amorphous indium zinc oxide with an atomic In:Zn ratio of 1:5, Zn atom (bonded to 4 O; 2.97 Å from the defect) at interstitial H (charge -1; as H on metal; nearest metals Zn at 1.7 Å, In at 1.9 Å, Zn at 2.7 Å, Zn at 2.8 Å and Zn at 3.0 Å) / LAK on r2SCAN geometries (remark: such values missed their lab check; a learned potential made the glass; usually not the lowest form at this charge; includes a lasting rearrangement of the glass) / C_Q(⁶⁷Zn): -15.6 MHz
amorphous gallium zinc oxide with an atomic Ga:Zn ratio of 1:5, Zn atom (bonded to 5 O; 3.95 Å from the defect) at an O vacancy holding one H (charge -1; as H on metal; the missing O was bonded to 2 Ga and 1 Zn; nearest metals Ga at 1.6 Å, Zn at 2.0 Å, Ga at 2.9 Å, Zn at 3.0 Å and Zn at 3.3 Å) / LAK on r2SCAN geometries (remark: such values missed their lab check; a learned potential made the glass; metals trap two of the electrons, and in HSE06 such forms are almost never as stable as charge +1) / C_Q(⁶⁷Zn): 10.5 MHz